(Be, Ge)-codoped w-AlN with Be on 25% and Ge on 25% of cation sites, stress-free, one quasi-random Al24Be12Ge12N48 cell, single domain | PBEsol (remark: not checked against measurements) | 33 component of the piezoelectric stress tensor e 1.05 C/m2 | 31 component of the piezoelectric stress tensor e -0.41 C/m2 | 15 component of the piezoelectric stress tensor e -0.24 C/m2 | thin-film piezoelectric stress constant e31,f (clamped) -0.67 C/m2
wurtzite Ga0.75Sc0.25N doped with 2.08% La on the cation sites, stress-free, one quasi-random Ga35Sc12LaN48 cell, single domain | LDA (remark: not checked against measurements) | 33 component of the piezoelectric stress tensor e 1.66 C/m2 | 31 component of the piezoelectric stress tensor e -0.55 C/m2 | 15 component of the piezoelectric stress tensor e -0.34 C/m2 | thin-film piezoelectric stress constant e31,f (clamped) -1.34 C/m2
wurtzite Ga0.75Sc0.25N doped with 2.08% B on the cation sites, stress-free, one quasi-random Ga35Sc12BN48 cell, single domain | r2SCAN+rVV10 (remark: not checked against measurements) | 33 component of the piezoelectric stress tensor e 1.53 C/m2 | 31 component of the piezoelectric stress tensor e -0.53 C/m2 | 15 component of the piezoelectric stress tensor e -0.25 C/m2 | thin-film piezoelectric stress constant e31,f (clamped) -1.23 C/m2
(Mg, Nb)-codoped w-GaN with Mg on 16.7% and Nb on 8.33% of cation sites, stress-free, one quasi-random Ga36Mg8Nb4N48 cell, single domain | r2SCAN+rVV10 (remark: not checked against measurements) | 33 component of the piezoelectric stress tensor e 1.08 C/m2 | 31 component of the piezoelectric stress tensor e -0.40 C/m2 | 15 component of the piezoelectric stress tensor e -0.27 C/m2 | thin-film piezoelectric stress constant e31,f (clamped) -0.76 C/m2
wurtzite GaN doped with 25% Y on the cation sites, stress-free, one quasi-random Ga36Y12N48 cell, single domain | r2SCAN+rVV10 (remark: not checked against measurements) | 33 component of the piezoelectric stress tensor e 1.66 C/m2 | 31 component of the piezoelectric stress tensor e -0.66 C/m2 | 15 component of the piezoelectric stress tensor e -0.37 C/m2 | thin-film piezoelectric stress constant e31,f (clamped) -1.43 C/m2
polar orthorhombic (Pca21) HfO2 with Ba on 3.12% of the cation sites and Nb on 6.25% of the cation sites, stress-free, one quasi-random Hf29Nb2BaO64 cell, single domain, axis 1 the long one and 3 along the polarization as counted from fluorite | r2SCAN+rVV10 (remark: not checked against measurements) | 33 component of the piezoelectric stress tensor e -1.50 C/m2 | 31 component of the piezoelectric stress tensor e -1.92 C/m2 | 32 component of the piezoelectric stress tensor e -1.57 C/m2 | 15 component of the piezoelectric stress tensor e -0.22 C/m2 | 24 component of the piezoelectric stress tensor e 0.76 C/m2
wurtzite GaN doped with 50% Sc on the cation sites, (0001) film at -3% biaxial strain, one quasi-random Ga24Sc24N48 cell, single domain | r2SCAN (remark: not checked against measurements) | 33 component of the piezoelectric stress tensor e 1.22 C/m2 | 31 component of the piezoelectric stress tensor e -0.64 C/m2 | 15 component of the piezoelectric stress tensor e -0.36 C/m2 | thin-film piezoelectric stress constant e31,f (clamped) -1.32 C/m2
polar orthorhombic (Pca21) HfO2 with Lu on 3.12% of the cation sites and Nb on 3.12% of the cation sites, stress-free, one quasi-random Hf30LuNbO64 cell, single domain, axis 1 the long one and 3 along the polarization as counted from fluorite | LDA (remark: not checked against measurements) | 33 component of the piezoelectric stress tensor e -1.46 C/m2 | 31 component of the piezoelectric stress tensor e -1.33 C/m2 | 32 component of the piezoelectric stress tensor e -1.37 C/m2 | 15 component of the piezoelectric stress tensor e -0.17 C/m2 | 24 component of the piezoelectric stress tensor e 0.73 C/m2
wurtzite GaN, (0001) film at +1% biaxial strain, single domain | PBEsol (remark: not checked against measurements) | 33 component of the piezoelectric stress tensor e 0.86 C/m2 | 31 component of the piezoelectric stress tensor e -0.33 C/m2 | 15 component of the piezoelectric stress tensor e -0.24 C/m2 | thin-film piezoelectric stress constant e31,f (clamped) -0.54 C/m2
polar Pca2₁ ZrO2 with cation-site Sc and anion-site Cl fractions of 3.12% and 1.56% respectively, stress-free, one quasi-random Zr31ScO63Cl cell, single domain, axis 1 the long one and 3 along the polarization as counted from fluorite | HSE06 (remark: not checked against measurements) | 33 component of the piezoelectric stress tensor e -1.58 C/m2 | 31 component of the piezoelectric stress tensor e -2.28 C/m2 | 32 component of the piezoelectric stress tensor e -1.93 C/m2 | 15 component of the piezoelectric stress tensor e -0.40 C/m2 | 24 component of the piezoelectric stress tensor e 0.61 C/m2
wurtzite AlN with Mg on 8.33% of the cation sites and Ge on 8.33% of the cation sites, stress-free, one quasi-random Al40Mg4Ge4N48 cell, single domain | r2SCAN+rVV10 (remark: not checked against measurements) | 33 component of the piezoelectric stress tensor e 1.46 C/m2 | 31 component of the piezoelectric stress tensor e -0.58 C/m2 | 15 component of the piezoelectric stress tensor e -0.33 C/m2 | thin-film piezoelectric stress constant e31,f (clamped) -1.00 C/m2
polar orthorhombic (Pca21) Hf0.5Zr0.5O2 with Zn on 6.25% of the cation sites and compensating vacancies on 3.12% of the O sites, stress-free, one quasi-random Hf15Zr15Zn2O62 cell, single domain, axis 1 the long one and 3 along the polarization as counted from fluorite | LDA (remark: not checked against measurements) | 33 component of the piezoelectric stress tensor e -1.00 C/m2 | 31 component of the piezoelectric stress tensor e -0.41 C/m2 | 32 component of the piezoelectric stress tensor e -1.16 C/m2 | 15 component of the piezoelectric stress tensor e 0.11 C/m2 | 24 component of the piezoelectric stress tensor e 0.84 C/m2
polar orthorhombic Hf0.5Zr0.5O2 whose cation sites are 3.12% Al and 3.12% Y, with 1.56% of the O sites vacant to compensate, stress-free, one quasi-random Hf15Zr15AlYO63 cell, single domain, axis 1 the long one and 3 along the polarization as counted from fluorite | r2SCAN (remark: not checked against measurements) | 33 component of the piezoelectric stress tensor e -1.36 C/m2 | 31 component of the piezoelectric stress tensor e -1.90 C/m2 | 32 component of the piezoelectric stress tensor e -1.56 C/m2 | 15 component of the piezoelectric stress tensor e -0.25 C/m2 | 24 component of the piezoelectric stress tensor e 0.74 C/m2
wurtzite Al0.83Sc0.17N with Gd on 2.08% of the cation sites, stress-free, one quasi-random Al39Sc8GdN48 cell, single domain | r2SCAN (remark: not checked against measurements) | 33 component of the piezoelectric stress tensor e 1.86 C/m2 | 31 component of the piezoelectric stress tensor e -0.64 C/m2 | 15 component of the piezoelectric stress tensor e -0.30 C/m2 | thin-film piezoelectric stress constant e31,f (clamped) -1.45 C/m2
(Ca, Si)-codoped w-AlN with Ca on 12.5% and Si on 12.5% of cation sites, stress-free, one quasi-random Al36Ca6Si6N48 cell, single domain | r2SCAN (remark: not checked against measurements) | 33 component of the piezoelectric stress tensor e 1.36 C/m2 | 31 component of the piezoelectric stress tensor e -0.50 C/m2 | 15 component of the piezoelectric stress tensor e -0.34 C/m2 | thin-film piezoelectric stress constant e31,f (clamped) -0.95 C/m2
polar orthorhombic (Pca21) ZrO2 with Y on 6.25% of the cation sites and Ta on 6.25% of the cation sites, (001) film at -2% biaxial strain, one quasi-random Zr28Y2Ta2O64 cell, single domain, axis 1 the long one and 3 along the polarization as counted from fluorite | PBEsol (remark: not checked against measurements) | 33 component of the piezoelectric stress tensor e -0.92 C/m2 | 31 component of the piezoelectric stress tensor e -0.81 C/m2 | 32 component of the piezoelectric stress tensor e -1.79 C/m2 | 15 component of the piezoelectric stress tensor e -0.03 C/m2 | 24 component of the piezoelectric stress tensor e 0.94 C/m2
polar orthorhombic (Pca21) HfO2 with Sn on 3.12% of the cation sites, stress-free, one quasi-random Hf31SnO64 cell, single domain, axis 1 the long one and 3 along the polarization as counted from fluorite | r2SCAN (remark: not checked against measurements) | 33 component of the piezoelectric stress tensor e -1.42 C/m2 | 31 component of the piezoelectric stress tensor e -2.11 C/m2 | 32 component of the piezoelectric stress tensor e -1.54 C/m2 | 15 component of the piezoelectric stress tensor e -0.35 C/m2 | 24 component of the piezoelectric stress tensor e 0.58 C/m2
(Ca, Hf)-codoped w-GaN with Ca on 25% and Hf on 25% of cation sites, stress-free, one quasi-random Ga24Ca12Hf12N48 cell, single domain | r2SCAN (remark: not checked against measurements) | 33 component of the piezoelectric stress tensor e 1.82 C/m2 | 31 component of the piezoelectric stress tensor e -0.51 C/m2 | 15 component of the piezoelectric stress tensor e -0.23 C/m2 | thin-film piezoelectric stress constant e31,f (clamped) -1.71 C/m2
polar orthorhombic (Pca21) HfO2 with N on 1.56% of the anion sites and F on 1.56% of the anion sites, stress-free, Hf32O62NF cell, single domain, axis 1 the long one and 3 along the polarization as counted from fluorite | r2SCAN+rVV10 (remark: not checked against measurements) | 33 component of the piezoelectric stress tensor e -1.27 C/m2 | 31 component of the piezoelectric stress tensor e -1.53 C/m2 | 32 component of the piezoelectric stress tensor e -1.40 C/m2 | 15 component of the piezoelectric stress tensor e -0.24 C/m2 | 24 component of the piezoelectric stress tensor e 0.61 C/m2
wurtzite AlN doped with 8.33% B on the cation sites, (0001) film at -1% biaxial strain, one quasi-random Al44B4N48 cell, single domain | r2SCAN (remark: not checked against measurements) | 33 component of the piezoelectric stress tensor e 1.10 C/m2 | 31 component of the piezoelectric stress tensor e -0.58 C/m2 | 15 component of the piezoelectric stress tensor e -0.31 C/m2 | thin-film piezoelectric stress constant e31,f (clamped) -0.87 C/m2
Y-doped ferroelectric orthorhombic HfO2 (Pca2_1) with 12.5% of the cations substituted, the dopants clustered on neighboring sites and charge-compensating vacancies on 3.12% of the O sites, stress-free, Hf28Y4O62 cell, single domain, axis 1 the long one and 3 along the polarization as counted from fluorite | PBEsol (remark: not checked against measurements; functionals disagree widely) | 33 component of the piezoelectric stress tensor e 0.24 C/m2
polar orthorhombic (Pca21) Hf0.5Zr0.5O2 with Ge on 6.25% of the cation sites, (001) film at -3% biaxial strain, one quasi-random Hf15Zr15Ge2O64 cell, single domain, axis 1 the long one and 3 along the polarization as counted from fluorite | r2SCAN+rVV10 (remark: not checked against measurements; functionals disagree widely) | 33 component of the piezoelectric stress tensor e -0.49 C/m2
oxygen-doped wurtzite Al0.75Sc0.25N (6.25% of the anion sites) with 2.08% compensating cation vacancies, (0001) film at +2% biaxial strain, one quasi-random Al35Sc12N45O3 cell, single domain | r2SCAN+rVV10 (remark: not checked against measurements) | 33 component of the piezoelectric stress tensor e 2.57 C/m2 | 31 component of the piezoelectric stress tensor e -0.57 C/m2 | 15 component of the piezoelectric stress tensor e -0.14 C/m2 | thin-film piezoelectric stress constant e31,f (clamped) -2.05 C/m2
polar orthorhombic (Pca21) HfO2 with Lu on 3.12% of the cation sites and Ta on 3.12% of the cation sites, stress-free, one quasi-random Hf30LuTaO64 cell, single domain, axis 1 the long one and 3 along the polarization as counted from fluorite | HSE06 (remark: not checked against measurements) | 33 component of the piezoelectric stress tensor e -1.30 C/m2 | 31 component of the piezoelectric stress tensor e -1.96 C/m2 | 32 component of the piezoelectric stress tensor e -1.42 C/m2 | 15 component of the piezoelectric stress tensor e -0.32 C/m2 | 24 component of the piezoelectric stress tensor e 0.55 C/m2